First-principles data

When interstitial fluorine neighboring interstitial hydrogen in m-HfO₂ (charge 0, atom: Hf with 7 O at 2.05 to 2.35 Å and 1 F at 2.31 Å, 2.3 Å from the defect) is calculated with PBEsol ΔSCF on r2SCAN geometries (remark: such values missed their lab check, which had only other elements; the frozen core may make Hf's shifts 10 to 20% too large), the Hf 4f BE shift vs. pristine crystal is 0.30 eV.
When a Hf atom (bonded to 6 O at 2.07 to 2.33 Å; 2.0 Å from the defect's centre; 1.4 Å into the monoclinic HfO2 from the interface) at an O vacancy (charge 0; 1.5 Å into the monoclinic HfO2 from the interface) in a stack of monoclinic HfO₂(001)/amorphous SiO₂ stack is calculated with r2SCAN ΔSCF on HSE06 geometries (remark: atoms' shifts narrowly missed their lab check; one small model of the interface; the frozen core made Hf's shifts 21% too large in test molecules), the Hf 4f core-level shift (CLS) referenced to the same atom in the defect-free cell is -0.51 eV.